First-principles data

orthorhombic MgLi$_2$F$_4$ [Cmmm]
functional: hybrid DFT (HSE06)
calculated smallest direct gap: 10.13 eV

tetragonal WIrO$_4$ [I4$_1$md], uniaxial strain ε = +1.6% along [100]
functional: CHGNet 0.3.0 (machine-learned potential)
energy relative to the unstrained cell: 2.046 meV/atom
uniaxial stress, positive in tension: 2.943 GPa

tetragonal Sn$_2$GaLu [P4/nmm]
functional: hybrid DFT (HSE06)
lowest optical phonon at the zone centre (negative if imaginary): 26.95 cm⁻¹

triclinic C$_{10}$H$_8$Cl$_2$F$_2$N$_2$Pt [P-1], P = 1 GPa
functional: HISS
remark: doubtful
hole mass (harmonic mean over directions): 7.112 m_e

trigonal Be$_3$HgS$_3$Te [P3m1]
functional: DFT (PBEsol)
elastic constant C33: 175.1 GPa
elastic constant C44: 31.44 GPa
Poisson's ratio (Hill average): 0.279
longitudinal speed of sound in a polycrystal: 4.911 km/s
transverse speed of sound in a polycrystal: 2.718 km/s
elastic Debye temperature: 339.8 K

trigonal Mn$_8$VW$_3$ [P3m1], (0001) plane strained biaxially by -1.2%
functional: DFT (PBEsol)
density of states within about 0.4 eV of the Fermi level: 1.320 states/eV per atom
energy relative to the unstrained cell: 5.840 meV/atom
mean in-plane stress, positive in tension: -6.718 GPa

HfZrVSe6 [R3]
functional: r²SCAN+D3(BJ)
formation energy: -1.28 eV/atom

Ti3MoCo4 [R-3m]
functional: PET-OMat-S (machine-learned potential)
formation energy: -0.25 eV/atom

ReNb2WSe8 [P-6m2]
functional: rev-vdW-DF2
density of states within about 0.4 eV of the Fermi level: 0.570 states/eV per atom

rhombohedral FeSc$_2$BaO$_6$ [R-3]
functional: DFT (r2SCAN)
volume: 13.3 Å³/atom

triclinic C$_{17}$H$_{15}$NO$_4$ [P1]
functional: DFT (LDA)
remark: doubtful
hole mass (harmonic mean over directions): 7.049 m_e

trigonal Al$_5$ZrC$_4$ [P3m1]
functional: rev-vdW-DF2
remark: doubtful: it includes the strain energy of another functional's geometry
formation energy: 0.00 eV/atom